DFT results

Task: estimate the PBE0-D3(BJ)//ωB97X-D3(BJ) result for Cl⁻ formation from gaseous V(SiH3)Cl3 by electron-induced ion-pair dissociation, leaving a rearranged V(SiH3)Cl2⁺ fragment (remark: not checked against measurements).
Answer: thermochemical threshold energy at 0 K 7.21 eV

Task: estimate the HSE06 result for O vacancy with added N near the amorphous Al2O3/amorphous SiO2 interface (at a depth of 0.6 Å in amorphous Al2O3 from interface 1) (remark: one site in one model; not checked against measurements).
Answer: passivation reaction energy (negative if exothermic) exchanging atoms with N2 molecules (Fermi level at mid-gap of amorphous Al2O3) 0.19 eV and passivation reaction energy (negative if exothermic) from NH3, releasing 3/2 H2 (Fermi level at mid-gap of amorphous Al2O3) 1.31 eV

Q: What does r2SCAN give for a pair made of an aluminum substitutional on zinc and a magnesium substitutional on zinc in wurtzite zinc oxide (P63mc, hexagonal) (charge state +1) (remark: such values missed their lab check)?
A: The initial-state O 1s binding-energy shift from the perfect crystal (one atom 1.0 Å from the defect's centre) is 0.60 eV, the initial-state O 1s binding-energy shift from the perfect crystal (one atom 2.0 Å from the defect's centre) is 0.76 eV, the initial-state O 1s binding-energy shift from the perfect crystal (mean over 2 atoms 2.5 Å from the defect's centre) is 0.12 eV, the initial-state O 1s binding-energy shift from the perfect crystal (mean over 2 atoms 3.0 Å from the defect's centre) is 0.76 eV and the initial-state O 1s binding-energy shift from the perfect crystal (one atom 3.4 Å from the defect's centre) is 0.13 eV.

Q: What does RPBE//r2SCAN+rVV10 give for the reaction GeH4(g) + Cl* → GeH3* + HCl(g) (exchange with a surface group; the two bonds swap partners) at a surface Si atom on Cl-passivated Si(110) (1.25 nm² surface cell) (remark: not checked against measurements; includes the strain of a crowded layer)?
A: The adsorption energy before reaction (negative if bound) is 0.08 eV, the reaction energy (from the separated reactants to the separated products) is 0.71 eV and the reaction energy (from the separated reactants to the adsorbed products, before desorption) is 3.87 eV.

Q: What does ωB97X-D3(BJ) give for gaseous Rh(EtCp)⁺ (doublet, cation of: (ethylcyclopentadienyl)rhodium)?
A: The shortest Rh-C distance (center to ligand) is 2.111 Å and the longest Rh-C distance (center to ligand) is 2.207 Å.

Q: What does rev-vdW-DF2 give for the reaction Mo(Cp)* → Mo* + (Cp)* on Mo(111) (remark: this method missed its lab check; DFT didn't follow the whole path)?
A: The activation barrier from the adsorbed reactant is 1.16 eV.

Task: estimate the PBEsol on rescaled r2SCAN geometries result for a free-standing 0.84 nm thick (001) film of NiSi (Pnma) (12 atomic layers, both faces Si-terminated and cut 0.59 Å above the next Ni layer, with 5.9 O atoms/nm² adsorbed in an ordered layer on the top face).
Answer: density of states at the Fermi level (per atom of the conductor) 0.373 states/(eV atom)

Q: What does HSE06 + Boltzmann transport with a constant mean free path give for CsCl-type rhodium aluminide (r2SCAN-optimized geometry) (remark: not checked against measurements)?
A: The transverse orbital magnetoresistance Δρ/ρ (averaged over three axes, with field times mean free path at 100 T nm) is 0.68 %, the transverse orbital magnetoresistance Δρ/ρ (averaged over three axes, with field times mean free path at 1000 T nm) is 26 %, the longitudinal orbital magnetoresistance Δρ/ρ (averaged over three axes, with field times mean free path at 100 T nm) is 0.077 % and the longitudinal orbital magnetoresistance Δρ/ρ (averaged over three axes, with field times mean free path at 1000 T nm) is 1.5 %.

Task: estimate the HSE06-D3(BJ)//r2SCAN+rVV10 result for the reaction Ge (second layer) + Si (top layer) → Ge (top layer) + Si (second layer) (direct exchange between the top two layers; the two bonded atoms swap places directly, with no adatom or vacancy to help) on unpassivated, adsorbate-free Si(001) surface, 2×1 (2.36 nm² surface cell) (remark: not checked against measurements; a bare dimer is flat rather than buckled in some state).
Answer: activation barrier 1.71 eV and reverse barrier 1.79 eV

Task: estimate the ωB97M-V//ωB97X-D3(BJ) result for gaseous TiOI2 (name: diiodooxotitanium).
Answer: I 5p share of the orbital emptied by vertical ionization 95 % and root-mean-square radius of the orbital emptied by vertical ionization 2.3 Å

Task: estimate the B3LYP-D4/C-PCM result for the transition state in the aqueous cleavage of the Ge-H bond of GeH(SiH3)2-H (a cluster model of SiGe) by HF2⁻ (3 further explicit waters, etchant at 1 mol/L, direct path with no adduct; at this point: 2 Ge-F bonds form, Ge-H breaks and H transfer).
Answer: Ge-H distance (bond to the leaving group) 1.939 Å and magnitude of the imaginary frequency 481 cm-1

Task: estimate the transition-state theory on rev-vdW-DF2//r2SCAN+rVV10 result for the reaction Hf(NMe2)4 → Hf(NMe2)3* + NMe2* (Hf(NMe2)4 = tetrakis(dimethylamido)hafnium) at a full inhibitor layer of 3-hexyne (bound by hexyne + H* → C6H11*; 2.8 per nm²) on Cu2O(100) with a bridging OH density of 5.6 nm⁻², as a model of the native oxide on Cu (1.43 nm² surface unit cell, gas-phase pressure of 10 Pa) (remark: not checked against measurements; a higher saddle may lie on the way; a product has no bond to the surface, and might desorb; a surface atom is drawn up, over an unknown barrier; an unconfirmed saddle; the product can fall back, so it assumes a further step that takes 1 s; with estimated vibrations).
Answer: log10 of the net rate per site in s⁻¹, ignoring competing reactions (150 °C) -31.1, log10 of the net rate per site in s⁻¹, ignoring competing reactions (250 °C) -27.0 and log10 of the net rate per site in s⁻¹, ignoring competing reactions (350 °C) -25.5

Q: What does RPBE give for the Σ3 [1-10] asymmetric tilt grain boundary joining the (110) and (114) planes in rocksalt ZrN (remark: not checked against measurements)?
A: The grain boundary energy is 1.192 J/m².

Task: estimate the r2SCAN ΔSCF on HSE06 geometries result for a Si atom (bonded to 3 O at 1.64 to 1.73 Å and 1 Hf at 2.83 Å; 1.3 Å from the defect's centre; 0.4 Å into the amorphous SiO2 from the interface) at an O vacancy (charge -1; spin moment 1 μB; 0.3 Å into the orthorhombic Hf0.5Zr0.5O2 from the interface) in a stack of interface model of orthorhombic Hf0.5Zr0.5O2(100) on a-SiO2 (remark: atoms' shifts narrowly missed their lab check; one small model of the interface; the alloy is an ordered stand-in; the mean of any spin-split line; the frozen core made Si's shifts 12% too large in test molecules).
Answer: core-level Si 2p binding-energy shift (relative to the same atom without the defect) -1.83 eV

Q: What does r2SCAN give for Ga on Sn's site next to a vacancy of O in rutile SnO2 (P42/mnm) (in its lowest form at each charge) (remark: not checked against measurements)?
A: The lowest principal value of the elastic dipole (positive if it expands the crystal) (charge +1, Fermi level at the valence band top) is -15.8 eV, the middle principal value of the elastic dipole (positive if it expands the crystal) (charge +1, Fermi level at the valence band top) is -3.5 eV and the highest principal value of the elastic dipole (positive if it expands the crystal) (charge +1, Fermi level at the valence band top) is 5.2 eV.

Task: estimate the rev-vdW-DF2//r2SCAN+rVV10 result for GaMe3 adsorbed on bare bixbyite Y2O3(111) (intact molecule, surface coverage 0.52 nm^-2) (remark: not checked against measurements).
Answer: adsorption energy (negative if bound) -1.82 eV

Q: What does LAK on r2SCAN geometries give for an In atom (neighbours O at 2.03, 2.04, 2.08, 2.24 and 2.30 Å; nearest metal Zn at 3.01 Å; 5.35 Å from the defect) at an O vacancy (charge +1; the missing O was bonded to 1 In, 1 Ga and 2 Zn; nearest metals Ga at 1.9 Å, Zn at 2.0 Å, Zn at 2.4 Å, In at 2.6 Å and In at 3.4 Å) in amorphous In-Ga-Zn oxide (In:Ga:Zn = 3:1:2) (remark: not checked against measurements; a learned potential made the glass; the isotropic part lacks core polarization; this form is never the stable one in HSE06)?
A: The isotropic ¹¹⁵In hyperfine coupling is 54.9 MHz, the principal ¹¹⁵In hyperfine value (smallest in size) is 53.2 MHz, the principal ¹¹⁵In hyperfine value (middle in size) is 53.3 MHz and the principal ¹¹⁵In hyperfine value (largest in size) is 58.4 MHz.

Q: What does PBEsol + SOC + Landauer transport give for the bcc W(110)/bcc W(110) contact with a bcc Mo(110) interlayer 4 atomic planes thick (stack given from the bottom up, maximum strain 0.4%, parallel close-packed rows) (remark: the same calculation in r2SCAN missed its lab check on sharp joins of pure metals; an idealized interface)?
A: The specific resistance is 0.247 fΩ m², the mean electron reflection probability is 15.6 % and the Landauer conductance per area is 0.6286 ×10¹⁵ S/m².

Task: estimate the rev-vdW-DF2 result for atomic H on the Al-terminated θ-CuAl2(001) surface (weakest-bound H at 9.6 atoms/nm² (7/cell), most stable site, others still adsorbed).
Answer: largest displacement of a host atom (in the cell, from all its H atoms together) 0.57 Å and strain energy of the host lattice (in the cell, from all its H atoms together) 1.17 eV

Task: estimate the PBE0-D3(BJ)//ωB97X-D3(BJ) result for the gas-phase ion-pair formation e⁻ + SiMe(NEt2) → Si(NEt2)⁺ + CH3⁻ + e⁻ (remark: not checked against measurements).
Answer: thermochemical threshold energy at 0 K 9.17 eV

Q: What does transition-state theory on PBE0-D3(BJ) give for the gas-phase reaction InH2Et → InH3 + C2H4 (remark: not checked against measurements)?
A: The log10 of the high-pressure rate constant in s⁻¹ (200 °C) is -3.6, the log10 of the high-pressure rate constant in s⁻¹ (300 °C) is -0.7 and the log10 of the high-pressure rate constant in s⁻¹ (400 °C) is 1.3.

Q: What does r2SCAN give for an iridium substitutional on silicon in quartz (silica) (P3221, trigonal) (μ_tot(q = +1) = 2 μB, μ_tot(q = 0) = 3 μB, q = +1 in a metastable atomic configuration) (remark: this method missed its lab check)?
A: The transition level above valence band (+1/0) is 1.18 eV and the transition level below conduction band (+1/0) is 5.43 eV.

Task: estimate the r2SCAN ΔSCF on r2SCAN+rVV10 geometries result for a C atom (bonded to 3 H and C; one of 2 alike) of intact adsorbed acetylacetone (enol) on amorphous HfO2 surface with OH at an areal density of 6.7 nm⁻² (θ = 0.84 nm⁻²) (remark: its lab check passed, but had no case like this; one small patch, and a learned potential made the glass).
Answer: core-level C 1s binding energy (from the vacuum level of the adsorbate-free surface, calibrated to one measured line) 289.95 eV

Q: What does PBEsol on HSE06 geometries give for a platinum substitutional on silicon in β-silicon nitride (charge -1, spin 1/2, about C1 symmetry, nucleus: Pt with 4 N at 1.97 to 2.12 Å, part of the defect and with the most spin) (remark: transition-metal guests' couplings missed their lab check; the orbital term is left out, and may be large)?
A: The axial ¹⁹⁵Pt hyperfine coupling b (A∥ = a + 2b) is 285 MHz.